At the PBEsol level, calcium magnesium telluride (Ca$_{2}$MgTe$_{3}$) in Immm, no. 71 shows an average volume per atom of 29.4 A^3/atom.